At the HSE06 level, interstitial O near the orthorhombic Hf₀.₅Zr₀.₅O₂(100)/amorphous SiO₂ interface (1.6 Å into the orthorhombic Hf0.5Zr0.5O2 from interface 2, bonded to 2 Hf + 1 O + 1 Zr at charge +2, bonded to 1 Hf + 2 Zr at charge -2) (remark: one site in one model; this method missed its lab check) shows an ε(+1/0) above the valence band of orthorhombic-phase Hf₀.₅Zr₀.₅O₂ of 1.03 eV, a (+1/0) defect level below E_C of o-Hf₀.₅Zr₀.₅O₂ of 4.54 eV, a (+1/0) charge transition level above the a-SiO₂ VBM of 1.46 eV and a thermodynamic transition level (+1/0), energy below the conduction band minimum of amorphous SiO₂ of 6.01 eV.
According to r²SCAN, an O vacancy with added 2 H near the interface of orthorhombic Hf0.5Zr0.5O2(100) on amorphous Al2O3 (0.0 Å into the amorphous Al2O3 from interface 1) (remark: one site in one model; the same calculation in HSE06 missed its lab check) has an ε(+2/0) above the valence band of orthorhombic-phase Hf₀.₅Zr₀.₅O₂ of 3.22 eV.